First-principles data

N in place of O at the 180° domain wall on (010) in polar orthorhombic (Pca21) Hf0.5Zr0.5O2, with the tetragonal pattern reversed and the polar layers in register, which is locally Pbca, cations ordered in planes that alternate along c, charge -1, defect at (0.25, 0.25, 0.25) of the non-polar parent's cell, 4-fold O site, one defect per 53 Å² of wall | LDA on r2SCAN+rVV10 geometries (remark: not checked against measurements; uncorrected for its images' field, which can attract the wall) | defect–domain-wall binding energy (positive = attractive): 0.009 eV | magnitude of ΔE between the domains on either side of the wall: 0.006 eV
corundum (Al₂O₃), N-N pair (N_O–N_O), global-minimum configuration found for each charge state | r2SCAN (remark: the supercell may bias an open shell's anisotropy; not checked against measurements) | lowest principal value of the defect elastic dipole, q = +2, Fermi energy at the valence-band maximum (expansion positive): 5.2 eV | second-largest principal value of the elastic dipole tensor P_ij at q = +2 with the Fermi level at the valence band edge (positive sign for expansion): 10.4 eV | largest principal value of the elastic dipole tensor in charge state +2 with the Fermi level at the VBM (positive for lattice expansion): 23.5 eV
In-Ga-Zn oxide (amorphous, 3:2:1 metal atomic ratio), O atom (neighbours Zn at 2.06 Å (which has 5 O), In at 2.12 Å (4 O), In at 2.19 Å (5 O), In at 2.26 Å (6 O); 2.67 Å from the defect) at an O vacancy (charge +1; the missing O was bonded to 3 In; nearest metals In at 2.1 Å, In at 2.2 Å, In at 2.3 Å, Ga at 3.0 Å and Ga at 3.4 Å) | HSE06 on r2SCAN geometries (remark: a learned potential made the glass; it may ionize in a larger cell; this form is never the stable one in HSE06) | local s spin magnetization inside the PAW sphere: 0.006 electrons | atomic p spin population (PAW sphere): 0.058 electrons
Si(110):H (1 H per top Si), etch step (*Si)(*SiH)SiF2 + HF(g) → (*SiH)SiF3 + *SiH (HF breaking the Si-Si back bond; once the site has reacted with 1 HF), 1.25 nm² surface cell | r2SCAN+rVV10 | Si-F distance at the transition state (a bond that the reaction forms): 1.94 Å | Si-H distance at the transition state (a bond that the reaction forms): 1.99 Å | scissile F–H bond length in the transition structure: 1.04 Å | scissile Si–Si bond length in the transition-state geometry: 2.88 Å | transition-state imaginary frequency ν‡ (lower limit): 367 cm-1
gaseous Zr(OEt)4, name: tetraethoxozirconium | r2SCAN-D4//ωB97X-D3(BJ) (remark: not checked against measurements; the ion is at best metastable) | EA_ad: -0.31 eV | first VDE of the corresponding monoanion: 1.04 eV
dissociation of adsorbed MoO₂Cl₂ into adsorbed MoO₂Cl and Cl on O-precovered Mo(321) (10.8 O atoms per nm²), surface cell area 1.11 nm² | harmonic transition-state theory on optB88-vdW//rev-vdW-DF2 (remark: the same calculation in rev-vdW-DF2 missed its lab check on clean surfaces' barriers; the layer rearranges into a higher form than its reference, and a lower one may exist; an adsorbed state may be short-lived; may be too fast, as any rise to the separated fragments isn't counted; further bonds break past the saddle) | 200 °C forward rate constant, log10(k/s⁻¹): 11.1 | 300 °C forward rate constant, log10(k/s⁻¹): 11.4 | 400 °C forward rate constant, log10(k/s⁻¹): 11.6
low-density a-InGaZnO₄ (ρ = 4.75 g/cm³), mean spectrum of 32 random O atoms, pristine, broadened by 1 eV, energies aligned to the experimental peak of ZnO | r2SCAN with half a core hole (remark: such values missed their lab check; a learned potential made the glass) | leading-edge position of the O K-edge XAS at σ_abs = 0.25 Mb: 531.73 eV | center of gravity of the O K-edge absorption from 528 to 548 eV: 538.82 eV | X-ray energy at which the O K-edge absorption has its only peak: 536.7 eV
amorphous SiO₂ with 4.1 OH groups/nm², intact adsorbed Zr(NEtMe)4, coverage = 0.69/nm2 | r2SCAN on r2SCAN+rVV10 geometries (remark: one small patch, and a learned potential made the glass; the surface is metastable, as it has a lower form; at best metastable, as a reacted form is lower) | adsorbate-induced vacuum level shift relative to the adsorbate-free surface: -0.90 eV
SiBr2Cl adsorbed on Si-terminated ZrSi2(021) (axes c < a < b) | RPBE//rev-vdW-DF2 (remark: the same calculation in rev-vdW-DF2 missed its lab check) | formation energy referenced to gas-phase HCl, SiH₄, HBr and H₂: -2.34 eV
ZrO₂ in the tetragonal P42/nmc structure with Y replacing 18.8% of the cations, charge-balanced by vacancies on 4.69% of the O sites, fully relaxed, single Zr₂₆Y₆O₆₁ SQS | r2SCAN+rVV10 (remark: nearer to cubic than to tetragonal) | volume per cation: 33.99 Å^3
zinc-blende GaP [F-43m], vacancy of Ga next to a vacancy of P, charge +2, spin 1, about Cs symmetry | r2SCAN on HSE06 geometries | total spin population on the Ga atoms: 0.18 electrons | total spin population on the P atoms: 1.82 electrons
gas-phase reaction Rh(iPr-amd)(chd) → Rh(iPr-amd) + chd, chd: 1,3-cyclohexadiene, iPr-amd: N,N'-diisopropylacetamidinato | CCSD(T)//PBE0-D3(BJ) (remark: not checked against measurements; a ground state's spin is unsure) | reaction enthalpy for bond cleavage at 298 K: 338.6 kJ mol⁻¹
product complex for the gas-phase ligand-exchange reaction ZrF₄ + AlH₃ → ZrHF₃ + AlH₂F, 2S+1 = 1 | r2SCAN-D4//ωB97X-D3(BJ) (remark: not checked against measurements) | ΔH(298 K) relative to separated reactants: -108.0 kJ mol⁻¹
AlMe2Cl adsorbed on bare hexagonal La2O3(0001), 0.83 intact molecules per nm² | RPA@PBEsol//r2SCAN+rVV10 (remark: not checked against measurements; counts from the monomer, though the vapour can be largely dimers) | adsorption energy E_ads (negative = exothermic): -2.63 eV
the gas-phase oxidative addition Ir(acac)(CO)2 + NH3 → IrH(acac)(NH2)(CO)2, acac: acetylacetonate | ωB97M-V//ωB97X-D3(BJ) (remark: this method missed its lab check on activation energies) | enthalpic barrier at 298 K from infinitely separated reactants along the singlet reaction path: 160.8 kJ mol⁻¹
trigonal V₂N [P3̄1m], interstitial Al atom (Alᵢ) | PBEsol on r2SCAN geometries (remark: not checked against measurements) | impurity formation energy of Al with μ_Al = E_bulk(Al): 5.38 eV